Simulation summary

SrP3 (C2/m), interstitial H
functional: r2SCAN with HSE06 band edges
remark: further charges may be stable
transition level ε(+/−) measured from the VBM: 0.89 eV
transition level ε(+/−) measured down from the CBM: 0.08 eV

Ca5Bi3O (I4/mcm), (001) surface, ending in CaBi2 over 2 Ca
functional: r2SCAN+rVV10
electron work function: 4.6 eV

(110)-oriented L12 MnZn3 surface, outermost layer MnZn, subsurface 2 Zn
functional: r2SCAN
electron work function: 4.0 eV

C12H18Br4 (#9), S_Br center, site 4a: 0.29 0.46 0.64
functional: r2SCAN+rVV10 with HSE06 band edges
zero-phonon transition energy for hole capture by the q = -1 defect: 2.78 eV
relaxation energy for hole capture in charge state -1: 0.23 eV
mean energy of the phonons coupled to hole capture by a centre of charge -1: 82 meV
classical barrier height Eb for nonradiative h⁺ capture at q = -1: 7.27 eV
emission peak energy for radiative hole capture in charge state -1: 2.56 eV
photoluminescence linewidth at 300 K for recombination of a valence-band hole with the defect in charge state -1: 0.33 eV

Bi1 Rh1 Se1 (#198), V_Bi^0 center, bismuth-rich environment
functional: r2SCAN
E_form: 3.2 eV

ordered Mg0.5Zn0.5Se (#156), Zn_Se center, site 1a: 0 0 0.62
functional: r2SCAN+rVV10 with HSE06 band edges
remark: further charges may be stable
transition level ε(2+/+) measured from the VBM: 1.43 eV
transition level ε(2+/+) measured down from the CBM: 1.34 eV
transition level ε(+/0) measured from the VBM: 1.85 eV
transition level ε(+/0) measured down from the CBM: 0.93 eV
transition level ε(0/−) measured from the VBM: 2.40 eV
transition level ε(0/−) measured down from the CBM: 0.38 eV

(013)-oriented F1 O5 V3 surface (#31), outermost layer 2 O, subsurface O
functional: r2SCAN
electron work function: 5.3 eV

zinc-blende AlAs (F-43m), C on As's site next to O on As's site
functional: HSE06
pairing energy for EF at the VBM (positive if bound): 0.72 eV
pairing energy for EF at midgap (positive if bound): 0.72 eV
pairing energy for EF at the CBM (positive if bound): -0.08 eV
pairing energy for neutral defects (positive if bound): 2.14 eV

α-quartz SiO2 (P3221), Al on Si's site
functional: DD-RSH-CAM
remark: further charges may be stable
ZPL (e⁻ capture at q = 0): 7.36 eV
lattice relaxation energy for electron capture by the 0 charge state: 1.91 eV
mean energy of the phonons coupled to electron capture by a center of charge 0: 91 meV
lower-bound Huang-Rhys factor for capture of an electron by the defect with charge 0: 20.9
classical barrier height Eb for radiationless electron capture at defect charge 0: 3.89 eV
vertical emission energy for radiative electron capture by the 0 state: 5.45 eV

zinc-blende gallium arsenide, diffusion of interstitial Ti, charge state +2, unpaired electrons: 2
functional: r2SCAN
3D migration barrier: 1.32 eV

monoclinic zirconia, V_O center, at (0.43, 0.17, 0.66) on a 4e lattice site
functional: DD-RSH-CAM
remark: further charges may be stable
transition level ε(2+/+) measured from the VBM: 4.26 eV
transition level ε(2+/+) measured down from the CBM: 1.90 eV
transition level ε(+/0) measured from the VBM: 4.78 eV
transition level ε(+/0) measured down from the CBM: 1.38 eV

VCr2Ga (Ama2), (100) surface, ending in VCrGa over Cr
functional: r2SCAN
electron work function: 4.7 eV